When beryllium at the ruthenium position in cubic RuAl [Pm-3m, no. 221] is calculated with PBEsol on r²SCAN geometries (remark: not checked against measurements), the Be impurity formation energy, referenced to bulk Be and bulk Ru is 0.86 eV.
We ran r²SCAN+rVV10 on one He atom in non-crystalline MgAl<sub>2</sub>O<sub>4</sub> (at one cell's lowest site, centred 2.47 Å from the nearest atom of the undisturbed glass, closest contact He to Al 2.49 Å) (remark: not checked against measurements; a learned potential made the glass) and found that its solution energy E<sub>sol</sub> (gas-phase reference, negative = bound) is 0.23 eV and its ZPE correction to E<sub>sol</sub> is 0.05 eV.
We ran r2SCAN meta-GGA on one bromine atom captured by a single vacancy in cubic W [Pm-3n, no. 223] (the lowest of the inequivalent W sites, Br next to 10 W, including the vacancy's formation, Br taken from Br2 gas) (remark: not checked against measurements) and found that its solution energy E<sub>sol</sub> excluding zero-point energy is 5.14 eV and its E<sub>sol</sub> (with ZPE) is 5.16 eV.
We ran rev-vdW-DF2 on r²SCAN+rVV10 geometries on one Kr atom in non-crystalline GeS<sub>2</sub> (at one cell's lowest site, centred 2.97 Å from the nearest atom of the undisturbed glass, closest contact Kr to S 3.50 Å) (remark: not checked against measurements; a learned potential made the glass) and found that its solution energy E<sub>sol</sub> (gas-phase reference, negative = bound) is -0.04 eV.
When an additional Rh atom in organosilicate glass (SiCOH) with a 25% fraction of CH<sub>2</sub> bridging groups (charge 0, mean over cells' lowest sites) is calculated with r²SCAN+rVV10 on r²SCAN geometries (remark: not checked against measurements; the glass is a bond-switching model), the formation energy in the Rh-rich limit (bulk Rh reference) is 3.37 eV and the solution energy (atomic Rh reference) is -2.42 eV.
When osmium at the aluminum position in hexagonal Ti<sub>2</sub>AlN [P6<sub>3</sub>/mmc, no. 194] is calculated with RPBE on r²SCAN geometries (remark: not checked against measurements), the Os impurity formation energy, referenced to bulk Os and bulk Al is 0.72 eV.
When B trapped at a vacancy of W in WN [Pm-3m] (B next to 3 N, including the vacancy's formation, B taken from α-rhombohedral B, removed W referred to the pure element) is calculated with r2SCAN meta-GGA (remark: not checked against measurements), the solution energy E<sub>sol</sub> excluding zero-point energy is 2.90 eV.
When I bound to the Si vacancy in orthorhombic TiSi [Pnma, no. 62] (I next to 7 Ti and 3 Si, including the vacancy's formation, I taken from I2 gas, removed Si referred to the pure element) is calculated with PBEsol on rescaled r²SCAN geometries (remark: not checked against measurements), the solution energy E<sub>sol</sub> excluding zero-point energy is 3.88 eV and the dissolution energy with r2SCAN zero-point correction is 3.90 eV.
When interstitial Pt in Mo2N [I41/amd] is calculated with PBEsol on r²SCAN geometries (remark: not checked against measurements; the host's order may not be its lowest; the perfect host can distort, which makes this less sure; a lower, disordered structure isn't counted), the Pt defect formation energy (reference: elemental bulk Pt) is 4.40 eV.
When germanium at the titanium position in orthorhombic TiSi<sub>2</sub> [Cmcm, no. 63] is calculated with RPBE on r²SCAN geometries (remark: not checked against measurements), the Ge impurity formation energy, referenced to bulk Ge and bulk Ti is 4.57 eV.
We ran optB86b-vdW on r²SCAN geometries on rhenium at the niobium position in hexagonal NbSi<sub>2</sub> [P6<sub>2</sub>22, no. 180] (remark: not checked against measurements) and found that its Re impurity formation energy, referenced to bulk Re and bulk Nb is 0.93 eV.
We ran r²SCAN+rVV10 on r²SCAN geometries on an extra Ni atom in hydrogenated amorphous silicon carbonitride (SiCN:H) with 21% H (charge -1, Fermi level at mid-gap, mean over cells' lowest sites) (remark: not checked against measurements; the glass is a bond-switching model; the guest binds to a flaw of the glass in some cells; the glass settled further in some cells) and found that its formation energy in the Ni-rich limit (bulk Ni reference) is 0.60 eV and its solution energy (atomic Ni reference) is -4.25 eV.